We ran r²SCAN+rVV10 on the etch step *TaO + *F → TaOF(g) (the Ta is an adatom, and takes F from the terrace) on Ta(110) with a terrace F density of 0.8 per nm² (1.23 nm² cell) (remark: not checked against measurements) and found that its energy change of reaction through to fully separated products is 5.67 eV, its ΔE to the adsorbed final state, prior to desorption is -0.35 eV, its energy change on desorption of the gaseous product is 6.02 eV, its ΔE_r to the lowest-energy adsorbed product found is -0.48 eV and its energy to desorb the gaseous product from its lowest-energy adsorbed form found is 6.16 eV.
We ran HSE06-D3(BJ)//r²SCAN+rVV10 with a CCSD(T) cluster correction on the etch step (*N)2(*NH)Si(OH) + HF(g) + NH3(g) → (*N)2(*NH)SiF + H2O(g) + NH3(g) (HF replacing OH, with NH3 as the proton's relay) on β-Si3N4(0001) with 6.0 × 10¹⁴ OH/cm² and 6.0 × 10¹⁴ NH/cm² (1.50 nm² cell) (remark: not checked against measurements; the surface is metastable, as it has a lower form) and found that its ΔE (separated reactants → separated products) is -0.28 eV, its energy of the adsorbed products relative to the separated reactants is -1.26 eV and its combined desorption energy of the two volatile products is 0.99 eV.
We ran r²SCAN on r²SCAN+rVV10 geometries on the reaction Si-N + HCl → Si-Cl + H-N of one molecule with one Si-N bond in amorphous Si4O5N2 (at one 1.71 Å bond picked as typical, with the attacked Si bonded to 1 O and 3 N, and the leaving N to 3 Si at angles of 113° and 119° to the bond) (remark: the same calculation in r2SCAN+rVV10 missed its lab check on reaction energies; a learned potential made the glass; the attacked bond doesn't fully break) and found that its energy change on reaction, starting from the free gas and the gas-free glass (negative when favoured) is 1.46 eV.
When the reaction Al(CH3CH(CH2)CH3)3I* → Al(CH3CH(CH2)CH3)2I* + CH3CH(CH2)CH3* on Al/Cu-terminated θ-CuAl2(101) is calculated with RPBE//rev-vdW-DF2 (remark: this method puts whole depositions too far uphill), the reaction energy E_rxn, non-interacting separate adsorbates is -0.64 eV.
We ran HSE06-D3(BJ)//r²SCAN+rVV10 on the etch step (*Ge)(*GeF)(*Si)SiF + H(g) → (*Ge)(*GeF)SiHF + *Si• (H• breaking the Si-Si back bond) on F/Si0.5Ge0.5(100)-(2×1) at a coverage of one F on each dimer atom (at a site with one Si that starts bonded to F at 1.59, Si at 2.35, Ge at 2.39 and Ge at 2.47 Å, whose 2.35 Å bond breaks, 1.22 nm² cell) (remark: not checked against measurements; one random arrangement of the alloy) and found that its relative energy of the product (separated reactants = 0) is -1.05 eV and its ΔE_r for the best of the sites examined (separated reactants to product) is -1.10 eV.
We ran rev-vdW-DF2 on the ZrF* to Zr* + F* step over Al-terminated D023 ZrAl3(110) (remark: this method puts whole depositions too far uphill) and found that its reaction energy E_rxn, non-interacting separate adsorbates is 0.70 eV.
When the reaction SiClI3* → SiClI2* + I* on Co/Si-terminated CoSi2(110) is calculated with rev-vdW-DF2 (remark: not checked against measurements), the reaction energy E_rxn, non-interacting separate adsorbates is -1.50 eV.
When the splitting of surface-bound MoOBr2 into surface-bound MoBr2 and one oxygen adatom on the molybdenum/silicon-terminated (110) face of tetragonal MoSi2 is calculated with r²SCAN+rVV10//rev-vdW-DF2 (remark: this method puts whole depositions too far uphill), the reaction energy E_rxn, non-interacting separate adsorbates is 0.31 eV.